{"formula": "the reaction PtO(Cp)* → PtO* + (Cp)* on Pt(111)", "xc": "harmonic transition-state theory on r2SCAN+rVV10//rev-vdW-DF2", "remark": "the same calculation in rev-vdW-DF2 missed its lab check on barriers", "log10 of the reverse rate constant in s⁻¹ at 300 °C, per site at unit coverages": 5.5}
{"formula": "Si-H oxidation of SiH(OH)2-H by CH3COOOH(aq)", "case": "1 M etchant, +3 explicit H2O, multi-step oxidation", "xc": "ωB97M-V/C-PCM//B3LYP-D4", "remark": "this method missed its lab check; in ωB97M-V/SMD it lies below a neighboring minimum, so is no barrier from that side", "ΔG‡ of TS2 (2 H transfers) measured from the separated reactants at 25 °C [kJ mol⁻¹]": 75.3}
{"formula": "SiH3/Mo3Si(110) (Si-terminated, Si precoverage 14.8 nm⁻²)", "case": "slab cell with a surface area of 1.35 nm²", "xc": "rev-vdW-DF2", "remark": "this method missed its lab check on clean surfaces; the surface itself rearranges; the layer has a lower arrangement that the search missed", "formation energy (reference species: SiH4(g), H2(g)) [eV]": -0.54, "change in adsorption energy relative to the clean surface (positive = weaker binding) [eV]": 0.64}
{"formula": "In-Ga-Zn oxide (amorphous, 5:1:3 metal atomic ratio)", "case": "Zn atom (bonded to 4 O; 3.11 Å from the defect) at interstitial H (charge -1; as a hydroxyl; nearest metals Zn at 2.4 Å, Zn at 2.5 Å, In at 2.7 Å, In at 3.0 Å and Zn at 3.1 Å)", "xc": "r2SCAN meta-GGA", "remark": "such values missed their lab check; a learned potential made the glass; it may ionize in a larger cell; metals trap two of the electrons, and in HSE06 such forms are almost never as stable as charge +1", "⁶⁷Zn C_Q [MHz]": 15.1, "electric field gradient asymmetry parameter": 0.53}
{"formula": "gaseous Ce(dmap)4", "case": "from the crystalline phase in P6122 with Z_prim = 6", "xc": "rev-vdW-DF2", "dipole moment [D]": 0.00, "average length of the Ce–O bonds [angstrom]": 2.209, "average length of the Ce–N bonds [angstrom]": 2.848}
{"formula": "the reaction H2* → 2 H* on Ni/Si-terminated NiSi(111) precovered with 6.9 Cl per nm²", "case": "1.16 nm² cell", "xc": "harmonic transition-state theory on r2SCAN+rVV10//rev-vdW-DF2", "remark": "the same calculation in rev-vdW-DF2 missed its lab check on clean surfaces' barriers; the layer rearranges into a higher form than its reference, and a lower one may exist; DFT didn't follow the whole path", "log10 of the reverse rate constant in s⁻¹ at 300 °C, per site at unit coverages": 9.0}
{"formula": "clean (110) surface of W", "case": "reaction OH* → O* + H* (ligand's decomposition on a metal; following H2O → OH* + H), in-plane supercell area 1.13 nm²", "xc": "r2SCAN+rVV10", "TS bond length of the O–H bond that is cleaved [angstrom]": 1.12, "lower-bound estimate of the transition structure's imaginary frequency [cm⁻¹]": 849}
{"formula": "Nb_6 on ML 1T-PtSe2", "case": "most stable configuration found, no reaction with the surface", "xc": "HSE06+D3(BJ)//r2SCAN+rVV10", "remark": "the same calculation in r2SCAN+rVV10 missed its lab check; an atom lies within the surface; includes the cost of undoing the adatoms' reaction with the surface; a much lower form may have been missed; a larger cell may hold a lower, longer shape; includes a reaction with the surface; rests on an intact structure that is metastable against reacting with the surface; the program warned about an electronic state; the flat form isn't level", "energy gain per atom on clustering of isolated adatoms (positive if clustering is favourable) [eV]": -1.38}
{"formula": "HfZrO4", "sg": "Pc", "case": "Al on Zr's site next to N on O's site, polar orthorhombic phase, Hf and Zr in alternate (001) planes, charge +1, spin 1/2, on the O site with 1 Hf and 2 Zr at a mean 2.11 Å, about C1 symmetry, nucleus: O with 1 N at 1.41 Å, 1 Zr at 2.16 Å and 1 Hf at 2.26 Å, 1.41 Å from the atom with the most spin", "xc": "DD-PBE0 on HSE06 geometries", "isotropic part of the ¹⁷O hyperfine tensor [MHz]": -6.97, "anisotropic part b of the ¹⁷O hyperfine interaction (A∥ = a_iso + 2b) [MHz]": -19.1, "CQ(¹⁷O) [MHz]": -11.7, "Voronoi spin population of the atom [electrons]": 0.099}
{"formula": "near-interface V_O in a Hf0.5Zr0.5O2/SiO2/Si(001) heterostructure", "case": "2.6 Å into the amorphous SiO2 from interface 4, the lower (001) face of Si against SiO2, at a site bonded to 2 Si, Fermi level at the VBM of Si, against O2 molecules", "xc": "HISS", "remark": "one site in one model; includes a wider rearrangement of the stack; not converged with the cell's size; not checked against measurements", "formation energy of the defect with charge q = +2 [eV]": 5.54, "formation energy of the defect with charge q = 0 [eV]": 5.85}
{"formula": "In-Ga-Zn oxide (amorphous, 3:2:1 metal atomic ratio)", "case": "O atom (bonded to 1 In and 2 Ga; 2.92 Å from the defect) at interstitial H (charge -1; as H on metal; nearest metals Ga at 1.7 Å, In at 2.1 Å, In at 2.1 Å, In at 2.9 Å and Ga at 3.2 Å)", "xc": "r2SCAN meta-GGA", "remark": "not checked against measurements; a learned potential made the glass; usually not the lowest form at this charge; without the cell's charged background, about 0.2 eV higher per unit of positive charge; with the core hole its sign may differ", "O 1s binding energy shift in the initial-state approximation, relative to the O mean in the pristine film [eV]": 0.32, "defect-induced initial-state shift in the O 1s binding energy of the same atom [eV]": -0.07}
{"formula": "gaseous NbPhCl4", "case": "name: tetrachloro(phenyl)niobium", "xc": "ωB97M-V//ωB97X-D3(BJ)", "remark": "not checked against measurements", "first vertical ionization energy [eV]": 9.21, "adiabatic ionization energy [eV]": 8.68, "electron affinity (vertical) [eV]": 2.64, "electron affinity E(optimized neutral) − E(optimized anion) [eV]": 3.05, "anion VDE [eV]": 3.27}
{"formula": "wurtzite gallium mononitride", "case": "W_Ga center, charge +2, spin 1/2, about Cs symmetry, nucleus: N with 1 W at 1.93 Å and 3 Ga at 2.01 to 2.03 Å, 1.93 Å from the atom with the most spin", "xc": "r2SCAN on HSE06 geometries", "quadrupolar coupling constant CQ for nitrogen-14 [MHz]": 0.69, "Voronoi spin population of the atom [electrons]": 0.046}
{"formula": "elementary step cyclo[CH2CH2CH2CH2CH]_ads → cyclo[CH2CH2CH2CHCH]_ads + H_ads at the Al-terminated Ni2Al3(10-11) surface", "xc": "harmonic transition-state theory on optB88-vdW//rev-vdW-DF2", "remark": "the same calculation in rev-vdW-DF2 missed its lab check on barriers", "base-10 logarithm of the forward reaction rate constant in s⁻¹ at 200 °C": 2.8, "base-10 logarithm of the forward reaction rate constant in s⁻¹ at 300 °C": 4.7, "base-10 logarithm of the forward reaction rate constant in s⁻¹ at 400 °C": 5.9, "log10 of the reverse rate constant in s⁻¹ at 300 °C, per site at unit coverages": 1.2}
{"formula": "β-ZrF4(-111) surface", "case": "reaction Zr* + 4 F* + 4 HI(g) → Zr vacancy + ZrI4(g) + 4 HF(g) at a top Zr atom (originally bonded to 6 F), 1.80 nm² slab cell", "xc": "r2SCAN+rVV10", "remark": "this method missed its lab check on which materials etch", "overall reaction energy per atom removed [eV]": 3.89}
{"formula": "fluorinated monoclinic HfO2(-111), with 18.3 F per nm²", "case": "Si atom (bonded to 3 H and N; Si-N 1.70 Å) of intact adsorbed trisilylamine, coverage 0.76 per nm²", "xc": "HSE06 ΔSCF on r2SCAN+rVV10 geometries", "remark": "its lab check passed, but had no case like this; the surface is metastable, as it has a lower form; a bond of the surface opens", "Si 2p3/2 core-level binding energy (CLBE, from the surface's pre-adsorption vacuum level, aligned to one measured peak) [eV]": 107.29}
{"formula": "restructured, hydroxylated tetragonal-phase SrTiO3(001) slab, SrO-terminated, with OH bridging pairs of Sr and lattice OH, with 3.3 HCl per square nanometre adsorbed", "case": "removal of one surface atom as SrCl2(g), 1.21 nm² slab cell", "xc": "RPBE//r2SCAN+rVV10", "remark": "not checked against measurements; a rebuilt layer, which a real surface needn't reach; an upper bound", "minimum removal energy over the sites sampled, any ligands coming from the surface [eV]": 2.73}
{"formula": "α-aluminum(III) oxide", "sg": "R-3c, no. 167", "case": "W_Al center, spin magnetic moments of 0 and 1 μB in charge states -3 and -4, respectively", "xc": "DD-r2SCAN", "remark": "one charge is never the lowest (negative U); a lower electronic state was found; an unsure charge correction; one vibration describes it poorly; a lower state was found; such barriers missed their lab check, and real ones can be far lower", "classical barrier for electron capture at charge state -3 (configuration-coordinate diagram) [eV]": 0.58}
{"formula": "Pb2ZrTiO6", "sg": "R3m", "case": "Be on Zr's site", "xc": "r2SCAN meta-GGA", "remark": "this charge state isn't settled", "Bader charge on Be for defect charge state q = 0 [e]": 1.75}
{"formula": "amorphous Ga-Zn oxide (Ga:Zn = 2:1)", "case": "O atom (neighbours Ga at 1.83 Å (which has 4 O), Ga at 1.84 Å (4 O), Zn at 1.94 Å (4 O); 2.24 Å from the defect) at an O vacancy holding one H (charge +1; as H on metal; the missing O was bonded to 2 Ga and 1 Zn; nearest metals Ga at 1.6 Å, Zn at 2.4 Å, Ga at 2.4 Å, Ga at 3.1 Å and Ga at 3.1 Å)", "xc": "HSE06 ΔSCF on r2SCAN geometries", "remark": "not checked against measurements; a learned potential made the glass; without the cell's charged background, about 0.2 eV higher per unit of positive charge", "O 1s core-level shift (CLS) from the mean O binding energy in the pristine film [eV]": 0.36}
{"formula": "surface step Ir(cyclo[CH2CHCHCHCHCH])(C5H4Et)* → Ir(C5H4Et)* + cyclo[CH2CHCHCHCHCH]* on Ir(100)", "xc": "optB88-vdW//rev-vdW-DF2", "remark": "this method puts whole depositions too far uphill; an adsorbate's ring lies on the surface, and has nearly left its metal", "ΔEr (each adsorbed species calculated separately) [eV]": -1.28}
{"formula": "In-Ga-Zn oxide (amorphous, 2:1:3 metal atomic ratio)", "case": "O atom (bonded to 2 Ga and 1 Zn; 1.63 Å from the defect) at an O vacancy holding two H (charge +2; as one H on metal and a hydroxyl; the missing O was bonded to 1 Ga and 3 Zn; nearest metals Zn at 1.9 Å, Zn at 2.0 Å, Zn at 2.3 Å, Ga at 3.1 Å and Zn at 3.4 Å)", "xc": "LAK on r2SCAN geometries", "remark": "such values missed their lab check; a learned potential made the glass", "oxygen-17 quadrupolar coupling C_Q [MHz]": 3.59}
{"formula": "substitutional carbon (C_O) with additional hydrogen near the a-HfO2/a-InGa3Zn2O8 heterointerface", "case": "in the amorphous InGa3Zn2O8, 1.9 Å away from interface 1", "xc": "r2SCAN meta-GGA", "remark": "one site in one model; includes a wider rearrangement of the stack; a lower state of another sort isn't counted; its depth differs with its charge; not checked against measurements", "hydrogen binding energy (positive when bound, relative to the free atom) for a charge-conserving reaction at q = +3 [eV]": 2.79}
{"formula": "(2×1)-reconstructed Si0.5Ge0.5(100) surface with each dimer atom terminated by one hydrogen atom", "case": "etch step (*Si)Ge(OH)3 + H2O(g) + H2O(g) → *SiH + Ge(OH)4(g) + H2O(g) (H2O breaking the last Ge-Si back bond, with a second H2O as the proton's relay; once the site has reacted with 2 H2O), reacting Ge initially has nearest neighbors O at 1.78, 1.79 and 1.80 Å and Si at 2.39 Å and loses its bond to the one at 2.39 Å, 1.22 nm² cell", "xc": "HSE06-D3(BJ)//r2SCAN+rVV10", "remark": "its k-points omit Γ, so the gap may be too wide; may include the relief of strain in an etched pit; one random arrangement of the alloy", "theoretical electronic gap of the thin product slab (surface states included, no gas-phase products present) [eV]": 2.20, "E_HOMO of the reacted slab (E_vac = 0, any gas product removed) [eV]": -5.28, "lowest unoccupied orbital energy ε_LUMO of the slab relative to E_vac (post-step, any volatile product removed) [eV]": -3.08}
{"formula": "Mo(N(CH3)2)4 adsorbed on Mo(321) precovered with 5.4 Si per nm²", "case": "1.67 nm² cell", "xc": "r2SCAN+rVV10//rev-vdW-DF2", "remark": "the same calculation in rev-vdW-DF2 missed its lab check on clean surfaces", "ΔE_ads (negative for stable adsorption) [eV]": -1.44}
{"formula": "amorphous ZrO2/amorphous Al2O3 heterostructure", "case": "O atom (bonded to 1 Al at 1.82 Å and 2 Zr at 2.08 to 2.13 Å; 2.5 Å from the defect's centre; at the interface) at an O vacancy (charge 0; 1.8 Å into the amorphous ZrO2 from the interface) in a stack", "xc": "PBEsol ΔSCF on HSE06 geometries", "remark": "atoms' shifts narrowly missed their lab check; one small model of the interface", "EB − ⟨EB⟩ for O 1s (average taken inside the amorphous ZrO2 without the defect) [eV]": 0.27, "initial-state (IS) core-level shift ΔEIS of O 1s, with the mean binding energy inside the defect-free amorphous ZrO2 taken as zero [eV]": 0.11, "O 1s final-state shift, referenced to the mean peak position in the interior of the pristine amorphous ZrO2 [eV]": 0.16}
{"formula": "gaseous Mn(NH2)(CO)3", "case": "name: amidotricarbonylmanganese", "xc": "B2GP-PLYP-D3(BJ)//ωB97X-D3(BJ)", "remark": "not checked against measurements; a ground state's spin is unsure", "adiabatic ionization energy [eV]": 7.87}
{"formula": "bare Ge(100), with buckled dimers (p(2×2))", "case": "Cl atom (bonded to Ti, and to Ge of the surface) of intact adsorbed TiCl4, coverage 0.78 per nm²", "xc": "r2SCAN on r2SCAN+rVV10 geometries", "Bader charge on Cl in the ground state [e]": -0.59, "Q_Bader of Cl (final state, incl. core-hole charge) [e]": 0.01, "number of electrons gained by the adsorbate on core-hole formation from Bader analysis, which overestimates the charge transfer": 0.36}
{"formula": "cubic gallium monoarsenide", "case": "(V_Ga + S_As) complex, Q = -1, S = 1/2, point group ~Cs", "xc": "PBEsol on HSE06 geometries", "total arsenic spin population [electrons]": 0.81, "total gallium spin population [electrons]": 0.18, "total sulfur spin population [electrons]": 0.01}
{"formula": "cluster of 3 cobalt atoms on a bare (10-10)-oriented wurtzite ZnO substrate", "case": "energetically preferred flat adsorption geometry", "xc": "r2SCAN+rVV10", "d_min(Co-Co) in the cluster [angstrom]": 2.24, "min. distance to a surface oxygen atom [angstrom]": 1.88, "net Bader charge of the cluster [e]": 0.61, "net spin magnetisation of the cluster by Hirshfeld partitioning [Bohr magnetons]": 5.3, "metal–support adhesion energy of the whole cluster, with the free cluster held in its adsorbed shape (positive if bound) [eV]": 4.81}
{"formula": "bare Pd(111)", "case": "N atom (in C6H18N3Si; bonded to 2 C and Si) of reacted SiH(NMe2)3 (split into C6H18N3Si (on Pd) and H (on Pd)), coverage 0.95 per nm²", "xc": "PBEsol ΔSCF on r2SCAN+rVV10 geometries", "remark": "not checked against measurements; other products may be lower", "work-function-corrected N 1s BE shift (adsorbate-free surface Φ added) relative to N coordinated to 2 C and one Si in tris(dimethylamino)silane (TDMAS) vapor [eV]": -0.15}
{"formula": "In-Ga-Zn oxide (amorphous, 5:1:6 metal atomic ratio)", "case": "O atom (bonded to 2 In and 2 Zn; 3.35 Å from the defect) at interstitial H (charge +1; as a hydroxyl; nearest metals Zn at 2.4 Å, Zn at 2.4 Å, In at 2.6 Å, Ga at 2.7 Å and In at 2.9 Å)", "xc": "HSE06 on r2SCAN geometries", "remark": "such values missed their lab check; a learned potential made the glass", "oxygen-17 quadrupolar coupling C_Q [MHz]": 3.17}